Simulation summary

AlC₃Ti₅V [#160], -0.5% uniaxial strain along [0001] by r2SCAN => net magnetic moment 0.10 μB per atom
alpha-O [C2/m], +1% uniaxial strain along [010] by rVV10 => largest spin moment on one atom 0.645 μB, energy relative to the unstrained cell 0.031 meV/atom, uniaxial stress, positive in tension 0.056 GPa
CdHg4Se3Te2 [Cm] by r2SCAN+rVV10 => volume 31.1 Å³ per atom
Se₈Sn₃Ta [#164] by HSE06 (remark: doubtful: it includes the strain energy of another functional's geometry) => formation energy -0.46 eV per atom
monoclinic wolframite-type CuWO4 [P2/c] by LDA+U (remark: not the ground state) => net magnetic moment 0.17 μB per atom
SSe₂Te₃Zn₆ [#39] by LDA => hole mass (harmonic mean over directions) 0.176 m_e
CdGe₃O₆Zn₂ [#35] by r2SCAN+rVV10 => calculated band gap 0.00 eV
Al₄CoIr₅ [#123], -0.5% biaxial strain in the (001) plane by MACE-MPA-0 (machine-learned potential) => volume 13.5 Å³ per atom
C₁₃H₆F₃I₂N [#19] by HSE06+D3 => longest distance from I to its first shell of neighbours 2.095 Å
Cd₂MgTe₇Zn₄ [#160], +0.75% biaxial strain in the (0001) plane by r2SCAN => calculated band gap 1.34 eV
CmPt₂ [#227], at 3 GPa by r2SCAN => net magnetic moment 2.35 μB per atom
As₄BeGe₂Hg [#39] by r2SCAN => energy relative to the I-42m order 11.27 meV/atom
ordered In₀.₆Al₀.₄P [#160], -1% biaxial strain in the (11-20) plane by LDA => hole mass (harmonic mean over directions) 0.234 m_e
Hg₂MgTe₄Zn [#160] by HSE06 (remark: doubtful: it includes the strain energy of another functional's geometry) => formation energy -0.30 eV per atom
Al₂LuMg₃N₃O₃ [#12] by SevenNet-0 (machine-learned potential) (remark: without LO-TO splitting) => highest zone-center phonon frequency 680 cm⁻¹
Mo₂S₂SeTe [#156], -3% biaxial strain in the (0001) plane by r2SCAN+D3(BJ) => lowest optical phonon at the zone centre (negative if imaginary) 30.05 cm⁻¹
Co₃Ni₂Pd₂ [#12] by PBEsol => calculated band gap 0.00 eV
CoNi₄Sn₃Y₂ [#115] by PBEsol => density of states within about 0.2 eV of the Fermi level 0.931 states/eV per atom, spin polarisation near the Fermi level -23.78 %, largest spin moment on one atom 1.613 μB
Au₂FeGa [#225] by PBEsol (remark: not the ground state) => orbital moment of the most magnetic element 0.071 μB
Cd₃HgS₃Se [#123] by SOGGA => density of states within about 0.2 eV of the Fermi level 0.168 states/eV per atom
Cr₂Ir₃Pd₃ [#69] by r2SCAN => density of states within about 0.2 eV of the Fermi level 1.129 states/eV per atom, spin polarisation near the Fermi level 33.95 %, largest spin moment on one atom 2.954 μB
FeMn₈NiTi₁₀ [#139] by MACE-MPA-0 (machine-learned potential) => shear modulus (Hill average) 70.08 GPa, Young's modulus (Hill average) 184.2 GPa, elastic constant C11 254.7 GPa, elastic constant C12 145.2 GPa, elastic constant C13 96.94 GPa, elastic constant C33 296.7 GPa
rock salt magnesium selenide [#225] by PBEsol => volume 20.2 Å³ per atom
Pt₂Se₅Te₃Zr₂ [#6], +1.6% uniaxial strain along [100], other dimensions held by LDA => density of states within about 0.4 eV of the Fermi level 0.294 states/eV per atom
Zr6RuGa2 [P-62m] by HSE06 => volume 20.2 Å³ per atom
CrMoO₈Sm₂ [#119], +1.5% uniaxial strain along [001] by r2SCAN => net magnetic moment 1.00 μB per atom
A15 V3Pd [Pm-3n], +1.2% shear strain between [110] and [001] by r2SCAN+SOC => density of states within about 0.2 eV of the Fermi level 1.496 states/eV per atom, energy relative to the unstrained cell 0.419 meV/atom, shear stress 0.841 GPa
CoCu3 [P4/nmm] by LDA (remark: doubtful) => largest spin moment on one atom 1.392 μB
BeCu₂S₄Si [#40] by r2SCAN => mean electron effective mass 0.50 electron masses
Ag2MgSnSe2Te2 [C2] by LDA => calculated band gap 0.00 eV
Ta4TiC5 [R-3m] by r2SCAN => formation energy -0.83 eV per atom
C₁₀H₁₀Cl₂CdN₆O₂ [#2], -1.2% biaxial strain in the (001) plane by TASK => calculated smallest direct gap 3.203 eV